First-principles data

crystal	symmetry	functional	result
Ca8Pt7GeF48	R-3	r2SCAN0	theoretical band gap 6.29 eV
ScFe4Si2	Pnnm, orthorhombic	DFT (r2SCAN)	volume 13.2 Å³ per atom